DFT results

Calculations on alpha-Bi (nonmagnetic calculation) with r2SCAN meta-GGA yield a crystallographic density D_x of 9.43 g/cm³, an E_coh of 2.28 eV/atom and a DOS at E_F of 0.088 per eV per atom. Experimentally, Bi (R-3m) has a density of 9.78 g/cm³ (printed as specific gravity) and a cohesive energy of 207.1 kJ/mol, or 2.146 eV per atom (sublimation enthalpy at 298 K).
Calculations on B2 PdBe in Pm-3m with DFT-LDA yield a crystallographic density D_x of 8.99 g/cm³, a formation energy ΔE_cp relative to the most competing phases of -53 meV atom⁻¹ and a DOS at E_F of 0.46 per eV per atom. Measurements on it find a density of 8.54 g/cm³ (X-ray density).
With r2SCAN+U, we obtain for ScMo7(P2O7)8 in P-1 a crystallographic density D_x of 3.35 g/cm³ and a formation energy ΔE_cp relative to the most competing phases of 4 meV atom⁻¹.
With r2SCAN meta-GGA, we obtain for PdAu in R-3m a crystallographic density D_x of 15.56 g/cm³, a formation energy ΔE_cp relative to the most competing phases of 37 meV atom⁻¹, an E_coh of 3.84 eV/atom and a DOS at E_F of 0.57 per eV per atom.
Calculations on HfTc2Sb in Fm-3m with r2SCAN+rVV10 yield a crystallographic density D_x of 12.39 g/cm³, a formation energy ΔE_cp relative to the most competing phases of 12 meV atom⁻¹, an E_coh of 6.08 eV/atom and a DOS at E_F of 0.57 per eV per atom.
Calculations on Na4F3 in R-3m with r2SCAN meta-GGA yield a crystallographic density D_x of 2.35 g/cm³, a formation energy ΔE_cp relative to the most competing phases of 50 meV atom⁻¹, an E_coh of 3.47 eV/atom and a DOS at E_F of 0.06 per eV per atom.
With r2SCAN meta-GGA, we obtain for chalcopyrite CdSiAs2 in I-42d a crystallographic density D_x of 5.04 g/cm³, a formation energy ΔE_cp relative to the most competing phases of -48 meV atom⁻¹ and an E_coh of 3.07 eV/atom. In experiments on it, the density is 5.12 g/cm³ (chalcopyrite, 298 K, X-ray).
Calculations on Pd12GaBi3 in P4/mmm with r2SCAN meta-GGA yield a crystallographic density D_x of 12.34 g/cm³, a formation energy ΔE_cp relative to the most competing phases of 14 meV atom⁻¹, an E_coh of 3.96 eV/atom and a DOS at E_F of 0.48 per eV per atom.
Calculations on Cu2ZnSiTe2Se2 in C2 with r2SCAN meta-GGA yield a crystallographic density D_x of 5.54 g/cm³, a formation energy ΔE_cp relative to the most competing phases of 37 meV atom⁻¹ and an E_coh of 3.28 eV/atom.
Calculations on BaPt3Al5 in Cmcm with r2SCAN meta-GGA yield a crystallographic density D_x of 8.23 g/cm³, a formation energy ΔE_cp relative to the most competing phases of 6 meV atom⁻¹, an E_coh of 5.09 eV/atom and a DOS at E_F of 0.37 per eV per atom.
Calculations on PbIn2O5 in Cmcm with r2SCAN meta-GGA yield a crystallographic density D_x of 7.18 g/cm³, a formation energy ΔE_cp relative to the most competing phases of 43 meV atom⁻¹ and an E_coh of 4.20 eV/atom.
With r2SCAN meta-GGA, we obtain for ScMn4P2 in P42/mnm a crystallographic density D_x of 5.73 g/cm³, a formation energy ΔE_cp relative to the most competing phases of 40 meV atom⁻¹, an E_coh of 4.09 eV/atom and a DOS at E_F of 0.52 per eV per atom.
With r2SCAN meta-GGA, we obtain for Sr7Pa4WF44 in P1 a crystallographic density D_x of 4.81 g/cm³, a formation energy ΔE_cp relative to the most competing phases of 49 meV atom⁻¹ and an E_coh of 5.17 eV/atom.
Calculations on BaLaCuS3 in Pnma with r2SCAN meta-GGA yield a crystallographic density D_x of 5.07 g/cm³, a formation energy ΔE_cp relative to the most competing phases of -49 meV atom⁻¹ and an E_coh of 5.12 eV/atom.
Calculations on CsYHgSe3 in Cmcm with r2SCAN+rVV10 yield a crystallographic density D_x of 5.91 g/cm³, a formation energy ΔE_cp relative to the most competing phases of -12 meV atom⁻¹ and an E_coh of 3.79 eV/atom. In the lab, it shows a density of 5.954 g/cm³ (orthorhombic, single crystal, 153 K, calculated from X-ray cell).
With r2SCAN+rVV10, we obtain for MnGeBr4 in C2/m a crystallographic density D_x of 4.42 g/cm³, a formation energy ΔE_cp relative to the most competing phases of 10 meV atom⁻¹ and an E_coh of 3.11 eV/atom.